DFT results

With r²SCAN+rVV10, we obtain for Mn2TiS6 (C2/m) an electron effective mass parallel to the layers of 0.55 m_e, an electron effective mass for density of states calculations of 1.3 m_e, an effective density of states in the conduction band at 300 K of 3.5e+19 per cm³, an energy separation to the next conduction band of the same spin of 0.05 eV, a mh of 0.47 m_e and a hole effective mass parallel to the layers of 0.32 m_e.
With r2SCAN meta-GGA, we obtain for Ba3Au2Al2 (Immm) a volume of 32 A^3/atom.
Calculations on Y6GeTe2S3 (C2/m, no. 12) with r2SCAN meta-GGA yield a NN Y–S separation of 2.75 Å, a NN Y–Ge separation of 2.86 Å and a NN Y–Te separation of 3.08 Å.
With r²SCAN+U, we obtain for NiCr3(PO4)4 (Pm, no. 6) an electron effective mass for density of states calculations of 6.7 m_e, an effective density of states in the conduction band at 300 K of 4.3e+20 per cm³, an energy separation to the next conduction band of the same spin of 2.06 eV, a mh of 11 m_e, a density-of-states mass md* for holes of 12 m_e and a VB effective density of states at 300 K of 1e+21 per cm³.
With r²SCAN shifted to the HSE06 gap, we obtain for Sm4Si2O7Se3 (I41/amd, no. 141) a n∞ of 2.28, an ε_inf of 5.18, an index of refraction at 589 nm of 2.38, a long-wavelength birefringence of 0.009, a birefringence at 589 nm of 0.007 and a constringence of 16.
With r2SCAN meta-GGA, we obtain for Mg2ZrCu9 (R-3m, no. 166) a worst-axis ρ0λ of 13.9 ×10⁻¹⁶ Ω m².
With r²SCAN+rVV10, we obtain for Tl4Ac3ScS8 (R-3m) a centre of gravity of the occupied Ac 5f states with respect to the top of the valence band of -3.13 eV, a per-atom electron population of the occupied S(3p) states of 4.7 and a centre of gravity of the occupied S 3p states with respect to the top of the valence band of -2.19 eV.
With r2SCAN meta-GGA, we obtain for AuGeSiP3 (Cm, no. 8) a NN Si–P separation of 2.21 Å, a NN Ge–P separation of 2.30 Å and a NN Au–P separation of 2.39 Å.
With r²SCAN+U shifted to the HSE06 gap, we obtain for LiCrPO4 (P21/m, no. 11) a n∞ of 1.71, an ε_inf of 2.92, an index of refraction at 589 nm of 1.73, a long-wavelength birefringence of 0.025, a birefringence at 589 nm of 0.029 and a constringence of 52.
Calculations on Hf3ZrRu4 (Pmmm) with r2SCAN meta-GGA yield a volume of 17 A^3/atom.
Calculations on Ba4CuAg3 (Pmm2, no. 25) with r2SCAN meta-GGA yield an Im ε_inter at ħω = 0.5 eV of 27, an Im ε_inter at ħω = 0.75 eV of 28, an Im ε_inter at ħω = 1 eV of 25, an Im ε_inter at ħω = 1.25 eV of 22, an Im ε_inter at ħω = 1.5 eV of 15 and an Im ε_inter at ħω = 2 eV of 8.1.
Calculations on Rb3Ag2PdBr9 (P-3m1) with r²SCAN+rVV10 yield an average volume of rubidium atoms by Bader partitioning of 29.1 Å3, an average volume of silver atoms by Bader partitioning of 17.1 Å3, an average volume of palladium atoms by Bader partitioning of 15.3 Å3 and an average volume of bromine atoms by Bader partitioning of 34.1 Å3.
With HSE06 hybrid DFT, we obtain for CaSn2S4 (Ama2, no. 40) a computed band gap of 1.9 eV.
Calculations on Zn2Al2S5 (P21, no. 4) with r2SCAN meta-GGA yield an energy separation between the two highest valence bands of 0.02 eV.
Calculations on BaBiTe2F (P4/nmm, no. 129) with r²SCAN+rVV10 yield an effective mass of holes in the a–b plane of 1.2 m_e and a mh* (∥ c) of 14 m_e.
With r2SCAN meta-GGA, we obtain for Hf3Mn3Ge2Si (P-62m) a plasma frequency of 2.13 eV, a root mean square (RMS) electron velocity on the Fermi surface of 2.74 ×10⁵ m/s, an interconnect figure of merit ρλ of 34.9 ×10⁻¹⁶ Ω m², a lowest plasma frequency ωp of 1.53 eV, a max. plasma freq. of 2.99 eV and an electrical resistivity times electron mean free path (ρ·λ) for transport along the best axis of 19.4 ×10⁻¹⁶ Ω m².